Computed values

RPBE//rev-vdW-DF2 gives the reaction IrF2* + H* → IrF* + HF* on Ir(211) precovered with 3.7 N per nm² (1.09 nm² cell) (remark: an adsorbed state may be short-lived) an activation barrier from the separately adsorbed reactants of 0.19 eV.
HSE06-D3(BJ)//r2SCAN+rVV10 predicts that the reaction BuSH → SBu* + H* (by S-H scission, opening one of the surface's Si-Si bonds; BuSH = butanethiol) on H-terminated Si(100)-(2×1), one H per surface dimer atom (simulation cell cross-section 1.18 nm²) (remark: not checked against measurements) has a reaction energy (from the separated reactants to the adsorbed products) of -0.91 eV.
r2SCAN + Kubo-Greenwood on PBEsol geometries gives randomly located oxygen interstitial defects (O_i) in Al3Nb (space group I4/mmm) (12.0 point defects per 100 sites of the D0₂₂ lattice, atomic motion neglected, mean over crystal directions) (remark: not checked against measurements; the cells have too few levels near the Fermi level for a sure extrapolation; the true value may be far higher, owing to localization; the host has few or slow carriers, so it may be off severalfold; functionals differ widely on it) a residual resistivity of 789 μΩ cm and a residual resistivity per defect concentration of 66 μΩ cm per % of sites.
r2SCAN gives a substitutional Se atom in alpha-Ge (spin magnetic moments of 0 and 1 μB in charge states +2 and +1, respectively) (remark: such energies were too low in their lab check) a vertical emission energy if radiative (electron capture at charge +2) of 0.38 eV, a vertical photoionization energy (electron release from charge +1) of 0.42 eV and a vertical photoionization energy (hole release from charge +2) of 0.06 eV.
HSE06 gives wurtzite AlN with Nd on 25% of the cation sites (stress-free, one quasi-random Al36Nd12N48 cell, single domain) (remark: not checked against measurements) an elastic constant C11 of 262 GPa, an elastic constant C12 of 119 GPa, an elastic constant C13 of 106 GPa, an elastic constant C33 of 272 GPa and an elastic constant C44 of 73 GPa.
transition-state theory on optB88-vdW//r2SCAN+rVV10 gives the reaction O-H* + GaMe3 → O-GaMe2* + CH4 (GaMe3 = trimethylgallium) at a full inhibitor layer of aniline (bound by aniline + OH* → C6H6N* + H2O; 4.5 per nm²) on a-Al2O3 with an OH site density of 7.2 sites/nm² (supercell area 1.11 nm², p_gas = 10 Pa) (remark: not checked against measurements; one patch of a glass that a learned potential made; the slab has a lower form; with estimated vibrations) a Arrhenius activation energy of the reaction from the adsorbed state (250 °C) of 1.44 eV, a log10 of the rate constant of the reaction from the adsorbed state in s⁻¹ (250 °C) of -5.3, a log10 of the reverse rate constant in s⁻¹ (250 °C) of 2.0 and a log10 of the reaction probability per collision (250 °C) of -17.6.
PBEsol gives tetragonal (P42/nmc) ZrO2 with Sr on 6.25% of the cation sites and compensating vacancies on 3.12% of the O sites, with the dopants filling adjacent cation planes in turn, normal to the polar phase's b axis (stress-free, Zr30Sr2O62 cell) (remark: the same calculation in r2SCAN+rVV10 missed its lab check) an energy relative to the polar Pca21 phase of -20.9 meV per formula unit.
r2SCAN+rVV10 gives monolayer Ga2Se3 in the α-In2Se3 structure (at -1% biaxial strain, uniform polarization reversal at fixed lattice, starting with the fourfold metal below and sixfold above, s is the path length over all atoms) (remark: not checked against measurements) a height of the middle anion above the metals' mean at s = 2.23 Å of 0.00 Å.
r2SCAN gives F on O's site next to interstitial H in monoclinic HfO2 (space group P21/c) (charge -2, at a 4-fold site of O, C1 symmetry, atom: the defect's H, with 3 Hf, 4 O and 1 F as neighbours) a single-atom (Einstein) wavenumber (stiffest axis, with all other atoms held) of 1716 cm-1, a single-atom (Einstein) wavenumber (middle axis, with all other atoms held) of 1395 cm-1 and a single-atom (Einstein) wavenumber (softest axis, with all other atoms held) of 960 cm-1.
HSE06 predicts that a F–N defect pair (F_{O}–N_{O}) in monoclinic Ga2O3 (charge +1, spin 1/2, on the O site with 3 Ga at a mean 1.91 Å and the O site with 3 Ga at a mean 1.87 Å, about C1 symmetry, nucleus: O with 3 Ga at 1.84 to 1.97 Å, 2.69 Å from the atom with the most spin) has an isotropic ¹⁷O hyperfine coupling a of -19.7 MHz, an axial ¹⁷O hyperfine coupling b (A∥ = a + 2b) of -8.95 MHz, a quadrupole coupling eQVzz/h of ¹⁷O of 5.52 MHz, a field-gradient asymmetry η of 0.02, a net spin on the atom (in its Voronoi cell) of 0.051 electrons and a net s spin on the atom (in its PAW sphere) of 0.003 electrons.
ωB97X-D3(BJ) gives gaseous BCl2(Me-amd)⁺ (doublet, cation of: dichloro(N,N'-dimethylacetamidinato)borane) a zero-point energy of 3.758 eV.
RPBE-D3//r2SCAN+rVV10 predicts that SiH4 adsorbed on fluorinated bixbyite Y2O3(111), with 9.3 F per nm² (coverage 0.52 per nm², intact) (remark: not checked against measurements; one of several forms of this termination) has an adsorption energy (negative if bound) of 0.05 eV.
rev-vdW-DF2//r2SCAN+rVV10 predicts that the reaction 1/2 Cl2(g) → Cl(surface) on bare GaAs(110) following chlorine adsorption, 17.7 × 10¹⁴ cm⁻² Cl added (1.35 nm^2 surface supercell) (remark: r2SCAN+rVV10 missed its lab check on metals; a rebuilt layer, which a real surface needn't reach) has a mean reaction energy (from zero up to this coverage) of -1.39 eV and a mean reaction energy (from 13.3 per nm² up to this coverage) of -1.16 eV.
RPBE on r2SCAN geometries gives Se_Zr at the (0001) I2 stacking fault in Zr (space group P6_3/mmc) (remark: not checked against measurements) a segregation energy (on the site nearest the fault plane, negative if bound) of -0.474 eV.
PBE0-D3(BJ)//ωB97X-D3(BJ) predicts that dissociative electron attachment to gas-phase SiH3 yielding H⁻ and SiH2 (remark: not checked against measurements) has a thermochemical threshold energy at 0 K of 2.45 eV.
RPBE on r2SCAN+rVV10 geometries gives lone manganese adatom on suspended monolayer 1H-WS2 with one oxygen dopant replacing an S atom of the upper face (remark: not checked against measurements; assumes that the spin changes freely) a barrier to pass through the sheet from where it lands (from above) of 3.49 eV and a barrier to pass through the sheet from where it lands (from below) of 3.12 eV.
harmonic transition-state theory on RPBE//rev-vdW-DF2 gives the RuCl2(CO)2* ⟶ RuCl2(CO)* + CO* dissociation on the mixed Ru/Si-terminated (110) facet of RuSi (CsCl type) (remark: further bonds break past the saddle) a log10 of the forward rate constant in s⁻¹ (200 °C) of 6.2, a log10 of the forward rate constant in s⁻¹ (300 °C) of 7.4, a log10 of the forward rate constant in s⁻¹ (400 °C) of 8.3 and a log10 of the backward rate constant in s⁻¹ (300 °C, per site at unit coverages) of 4.0.
r2SCAN ΔSCF on r2SCAN+rVV10 geometries gives a surface O atom (bonded to 2 Ti; level with the surface's top heavy atom; one of 6 alike) of bare anatase TiO2(101) a core-level O 1s binding energy (from the vacuum level, calibrated to one measured line) of 535.58 eV, a core-level O 1s binding-energy shift (relative to the substrate's own line) of 0.00 eV, an initial-state part of the O 1s shift (relative to the substrate's own line) of -0.12 eV and a final-state (screening) part of the O 1s shift (relative to the substrate's own line) of 0.12 eV.
ωB97M-V//ωB97X-D3(BJ) gives gaseous AsI2 (name: arsenic diiodide) (remark: not checked against measurements; a ground state's spin is unsure) an adiabatic electron affinity of 2.11 eV.
HSE06 ΔSCF on r2SCAN geometries predicts that an O atom (neighbours Zn at 1.90 Å (which has 4 O), Ga at 1.98 Å (5 O), In at 2.16 Å (5 O), In at 2.26 Å (5 O); 2.76 Å from the defect) at an O vacancy holding one H (charge -1; as H on metal; the missing O was bonded to 2 In and 1 Ga; nearest metals Ga at 1.6 Å, In at 1.9 Å, In at 2.3 Å, In at 3.2 Å and Zn at 3.3 Å) in amorphous phase of In-Ga-Zn-O with 1:2:1 cation stoichiometry (remark: not checked against measurements; a learned potential made the glass; metals trap two of the electrons, and in HSE06 such forms are almost never as stable as charge +1; without the cell's charged background, about 0.2 eV higher per unit of positive charge) has a core-level O 1s binding-energy shift (relative to its element's mean in the defect-free film) of -0.29 eV.
HISS gives the •Si≡C3 defect near the interface of SiO2 on polar-face 4H-SiC in model 3 (at a depth of 0.7 Å in 4H-SiC, measured from interface 1 between its Si face (0001) and SiO2) (remark: one site in one model; the same calculation in HSE06 failed its lab check) an effective correlation energy U (charge 0) of 1.49 eV.
r2SCAN+rVV10 predicts that a single Co adatom on Cu(100) with In in a quarter of its top layer (remark: not checked against measurements; the adatom is metastable, as it's lower once it enters or rearranges the surface; the added element's arrangement is assumed) has a hopping diffusion barrier in the easiest direction of 0.565 eV and a barrier for exchange with a surface atom of 0.339 eV.
HSE06 predicts that Fe at the Ga position in InGaZnO4 (space group P2/m) (ordered Ga/Zn rows, net charge +1, S = 2 spin state, roughly Cs-symmetric) has a net spin on all the Fe atoms of 3.58 electrons, a net spin on all the Ga atoms of 0.02 electrons, a net spin on all the In atoms of 0.01 electrons, a net spin on all the O atoms of 0.36 electrons and a net spin on all the Zn atoms of 0.03 electrons.
PBE0-D3(BJ)//ωB97X-D3(BJ) predicts that the gas-phase DEA reaction e⁻ + SnBr → Sn + Br⁻ (remark: not checked against measurements; an atom's spin-orbit lowering may be too small) has a thermochemical threshold energy at 0 K of 0.14 eV.
r2SCAN on r2SCAN+rVV10 geometries gives a Si atom (in Cl3Si; bonded to 3 Cl, and to O of the surface) of reacted SiCl4 (split into Cl3Si (on O) and Cl (on Zn)) on hydroxylated wz-ZnO(0001) (5.6 μ-OH nm⁻²) (adsorption density 0.92 nm⁻²) (remark: the slab has an unscreened polarization field; other products may be lower) a Bader charge of Si (ground state) of 2.98 e, a Bader charge of Si (with the core hole, counting its charge) of 2.62 e and an adsorbate's gain of Bader electrons with the core hole (which overstates the charge transfer) of 0.33.
r2SCAN+rVV10 gives the band of the rock of CH3 bonded to Ru and Si (mixed with the rock of CH3 bonded to Si; the 3rd highest in wavenumber of 3 such; 3 modes per cell) at the reacting site before the step Cl* + SiMe3* → SiMe3Cl (earlier: SiMe3Cl dissociates at its bond to Cl) on bare Ru(0001) surface (supercell cross-section 1.0 nm²) (remark: such values missed their lab check in r2SCAN+rVV10) a harmonic wavenumber of the band's lowest mode of 680 cm-1 and a harmonic wavenumber of the band's highest mode of 707 cm-1.
B3LYP-D4/C-PCM with 12 explicit outer waters predicts that Mn(OH)2(H2O)4⁺ (aq) (OC-6 geometry, quintet) has a mean bond length from Mn to hydroxide of 1.873 Å, a mean bond length from Mn to water of 2.147 Å, a mean number of hydrogen bonds donated to the outer waters of 9.3 and a mean number of hydrogen bonds accepted from the outer waters of 5.
detailed balance with unit sticking on r2SCAN+rVV10//rev-vdW-DF2 predicts that AlClI2 on the γ-TiAl(110) surface terminated by Al (remark: the same calculation in rev-vdW-DF2 missed its lab check on binding energies; the slab's lower magnetic state isn't used) has a log10 of the desorption rate constant in s⁻¹ (200 °C) of -6.8, a log10 of the desorption rate constant in s⁻¹ (300 °C) of -2.6 and a log10 of the desorption rate constant in s⁻¹ (400 °C) of 0.3.
PBEsol ΔSCF on r2SCAN geometries predicts that interstitial H in 4H-SiC (space group P63mc) (4H polytype, charge -1, atom: Si with 1 H at 1.79 Å and 4 C at 1.89 to 1.96 Å, 1.8 Å from the defect) (remark: such values missed their lab check; the frozen core may make Si's shifts 10 to 20% too large) has a core-level Si 2p binding-energy shift (relative to the same site in the perfect crystal) of -0.50 eV and a core-level Si 2p binding-energy shift (relative to the mean over Si's sites in the perfect crystal) of -0.48 eV.
RPBE on r2SCAN+rVV10 geometries predicts that one In atom on free-standing monolayer h-BN with a single B vacancy whose 3 rim atoms are replaced by O (remark: the same calculation in r2SCAN+rVV10 missed its lab check) has a binding energy (at its deepest site, against the free atom, positive if bound) of -0.07 eV, an energy relative to the free atom (at the transition state for passing through) of 4.99 eV, an energy relative to an adatom on the pristine sheet (at its deepest site) of -0.03 eV and an energy relative to an adatom on the pristine sheet (at the transition state for passing through) of 4.89 eV.
r2SCAN predicts that Al on Si's site next to interstitial H in beta-Si3N4 (space group P63/m) (charge 0, C1 symmetry, local vibrational mode: the 2nd highest of 5, a bend or wag of H across its bond to N) has a harmonic wavenumber of 1388 cm-1 and a harmonic wavenumber (¹⁵N in place of ¹⁴N at an N 1.06 Å from the defect's H) of 1385 cm-1.
DD-PBE0 on r2SCAN geometries predicts that an extra Cu atom in fluorosilicate glass (SiOF) with 7% F (charge 0, mean over cells) (remark: not checked against measurements; the glass is a bond-switching model) has a barrier to migrate 10 Å from its lowest site of 0.39 eV.